Simulation summary

CCHCH2CCCH2CH2CO(a) → CCHCHCCCH2CH2CO(a) + H(a) on the Ru(0001) facet / rev-vdW-DF2 (remark: this method missed its lab check) / activation barrier from the adsorbed reactant: 0.56 eV
CH3C(O)CHCCH2(a) → CH3C(O)CHCCH(a) + H(a) on the Mo(321) facet / RPBE//rev-vdW-DF2 / activation barrier from the adsorbed reactant: 0.28 eV / energy of the transition state relative to the gas-phase reactant: -2.62 eV